stannite Cu2FeSnS4, (100) face, film thickness 10.8 Å by DFT-r2SCAN (remark: not the ground state) -> surface energy 0.83 J/m2
W2Mo3AlN6 (space group #156), neutral Mo monovacancy (site 3 of 3), 48-atom simulation cell by DFT (LDA) -> density of states within about 0.4 eV of the Fermi level 0.552 states/eV per atom
TaNb5AsP5 (space group P1) by DFT-HSE06 -> calculated gap between filled and empty levels 0.000 eV
Sc4SnC2Se (space group #187), neutral Sc monovacancy (site 1 of 2), 32-atom simulation cell by DFT-r2SCAN -> density of states within about 0.4 eV of the Fermi level 0.356 states/eV per atom
YTi2Ru3 (space group #123) by MACE-MPA-0 (machine-learned potential) -> volume 16.3 Å³/atom
ordered Cd0.8Zn0.2O (space group #160) by MACE-MPA-0 (machine-learned potential) -> shear modulus (Hill average) 18.92 GPa, Young's modulus (Hill average) 53.18 GPa, elastic constant C11 120.3 GPa, elastic constant C12 72.12 GPa, elastic constant C13 75.52 GPa, elastic constant C33 162.2 GPa
TaCoNi2 (space group #119), (100) face, film thickness 5.4 Å by DFT-HSE06 -> work function 4.34 eV
Mn3Fe4 (space group #12), (110) face, film thickness 11.4 Å by DFT-HSE06 -> density of states within about 0.2 eV of the Fermi level 0.386 states/eV per atom, spin polarisation near the Fermi level -36.95 %, largest spin moment on one atom 3.731 μB